## Al4TeSe2S (P3), +2% biaxial strain in the (0001) plane, other dimensions held
PBE+D3(BJ) results
calculated Eg^dir: 1.251 eV

## cubic ScYOsMg (#216)
PET-MAD-S 1.6 (machine-learned potential) results
modulus of rigidity (Hill average): 31.73 GPa
Hill-averaged Young's modulus: 84.94 GPa
elastic stiffness constant C11: 145.3 GPa
elastic stiffness constant C12: 58.85 GPa
elastic stiffness constant C44: 25.74 GPa
Poisson's ratio (Hill): 0.339

## monoclinic TaZr3Si3Ge (#6)
PET-MAD-S 1.6 (machine-learned potential) results
cell volume per atom: 17.2 Å^3/atom

## monoclinic WMoGe2Si2 (#8)
BLYP results
calculated Eg: 0.00 eV

## hexagonal ScTlS2 (#194)
PBEsol results
directionally averaged hole effective mass (harmonic mean): 0.304 m₀

## tetragonal Nb2CN (#129), +3% axial strain in the [001] direction
PBE results
unit-cell edge length a: 3.128 angstrom
cell parameter along the c axis: 9.220 angstrom
density ρ: 7.798 g/cm^3
⟨dNN⟩: 2.213 angstrom
distance from nitrogen to the closest atom in its first coordination shell: 2.215 angstrom
longest N bond length in the first coordination shell: 2.397 angstrom

## tetragonal GaBP2 (#115), at the lattice parameters of InBP2
PBE results
calculated Eg^dir: 1.028 eV

## orthorhombic Nb2Al2CN3 (#65)
PBEsol results
calculated Eg: 0.00 eV

## orthorhombic Ti2MoWCN (#44), (001) plane strained biaxially by +0.5%
PBE results
unit-cell edge length a: 4.217 angstrom
cell length b: 4.298 angstrom
cell parameter along the c axis: 8.430 angstrom
density ρ: 8.728 g/cm^3
⟨dNN⟩: 2.040 angstrom
distance from carbon to the closest atom in its first coordination shell: 2.056 angstrom

## rhombohedral GaIn2AlO6 (#146)
B3LYP results
calculated Eg: 4.21 eV

## monoclinic SnGe2Si2 (#8), (100) plane strained biaxially by -3%
PBEsol results
energy relative to the unstrained structure: 21.74 meV atom⁻¹
⟨σ∥⟩ (tension positive): -4.901 GPa

## trigonal Ge2BiGaTe5 (#156), (0001) plane strained biaxially by -4.5%
LDA results
cell volume per atom: 26.1 Å^3/atom

## orthorhombic CdZnSn4O10 (#38), (010) plane strained biaxially by -1%
r2SCAN results
cell volume per atom: 13.5 Å^3/atom

## monoclinic ZnSiO3 (#12)
PBE results
unit-cell edge length a: 12.31 angstrom
cell length b: 2.855 angstrom
cell parameter along the c axis: 5.818 angstrom
density ρ: 4.775 g/cm^3
⟨dNN⟩: 1.776 angstrom
interaxial angle β in the conventional cell: 105.7 degrees
lab value: ZnSiO3 (amorphous): density = 3.86 g/cm³ (glass)

## β-Si3N4 (#176), [11-20] axis strained by +3.6%, remaining dimensions unchanged
PBEsol results
energy relative to the unstrained structure: 16.77 meV atom⁻¹
applied uniaxial stress (σ > 0 for tension): 14.21 GPa

## Ag3In4 (Amm2)
r2SCAN results
unit-cell edge length a: 3.413 angstrom
cell length b: 4.700 angstrom
cell parameter along the c axis: 18.99 angstrom
density ρ: 8.538 g/cm^3
⟨dNN⟩: 2.927 angstrom

## pyrochlore Bi2Sn2O7, at a pressure of 3 GPa
optB88-vdW results
calculated Eg: 2.87 eV
lab value: Bi2Sn2O7 (phase not stated) at ambient pressure: optical gap = 2.75 eV (Tauc plot, hydrothermal powder, UV-vis diffuse reflectance)

## monoclinic GaAl3PAs3 (#8)
PBE results
remark: doubtful
effective mass of electrons: 0.12 m₀

## monoclinic VTi2S2Se4 (#12), at the lattice parameters of VSn2S2Se4
PBE+D3(BJ) results
net magnetization: 0.15 μB per atom

## FeS, 2D form, εyy = +1.5%, other strain components zero, y in-plane and ⊥ shortest lattice vector
LDA results
density of electronic states g(E) within roughly 0.2 eV on either side of the Fermi level: 0.479 states/eV per atom
energy relative to the unstrained structure: 1.415 meV atom⁻¹
uniaxial membrane stress (negative in compression): 1.190 N/m

## orthorhombic Zn (#69)
PBEsol results
calculated Eg: 0.00 eV
lab value: Zn (P63/mmc): band gap = 0 eV (a metal, no gap)

## orthorhombic SnSi2O6 (#21), (001) plane strained biaxially by -1.6%
HSE06@PBE results
calculated Eg: 5.10 eV

## Fe3Co2Ni (P-3m1)
LDA results
net magnetization: 1.95 μB per atom

## wurtzite BP
r2SCAN results
formation enthalpy: -0.47 eV/atom
lab value: BP (cubic, F-43m): formation enthalpy = -29 kcal/mol (295 K, from violet phosphorus)

## AuCu2Sn3 (Cm), +0.75% biaxial strain in the (001) plane
r2SCAN results
unit-cell edge length a: 12.79 angstrom
cell length b: 4.267 angstrom
cell parameter along the c axis: 8.909 angstrom
density ρ: 9.295 g/cm^3
⟨dNN⟩: 2.618 angstrom
distance from copper to the closest atom in its first coordination shell: 2.506 angstrom

## Ga4N3As (R3m)
PBEsol results
density ρ: 5.997 g/cm^3
⟨dNN⟩: 2.007 angstrom
unit-cell edge length a: 3.325 angstrom
cell parameter along the c axis: 34.34 angstrom
average distance from the N site to its 4 nearest neighbors: 1.994 angstrom

## Sb2SeTe2, 2D form, biaxial strain ε∥ = +2.25%
LDA results
frequency of the lowest Γ-point optical mode (negative values denote imaginary frequencies): 50.30 cm⁻¹

## tetragonal CdHgSTe (#123), at a pressure of 4.5 GPa
PBEsol results
cell volume per atom: 22.5 Å^3/atom

## orthorhombic Au2PbPSb (#38), at the lattice parameters of Au2GePSb
r2SCAN results
density of electronic states g(E) within roughly 0.2 eV on either side of the Fermi level: 0.260 states/eV per atom

## BaSr2Ru3O9 (P4/mmm)
SCAN results
net magnetization: 0.42 μB per atom

## tetragonal ZrOS, [110] axis strained by +3%, remaining dimensions unchanged
PBEsol results
frequency of the lowest Γ-point optical mode (negative values denote imaginary frequencies): 159.1 cm⁻¹

## monoclinic Mo2Re2S5Se3 (#8), ε_biax = +3.6% in the (100) plane, all other strains zero
PBE+D3(BJ) results
energy relative to the unstrained structure: 24.37 meV atom⁻¹
⟨σ∥⟩ (tension positive): 5.190 GPa